DFT results

Compound & Space group & Theory & Vanadium electric field gradient (V$_{zz}$) [×10²¹ V/m²] & EFG asymmetry (V) & Absolute value of eQV_zz/h at the vanadium nucleus [MHz] & Highest-frequency V NQR line [MHz] \\
\hline
Pb4VSb3O13 & Cm & r2SCAN+U & -6.22 & 1 & 7.83 & 1.50 \\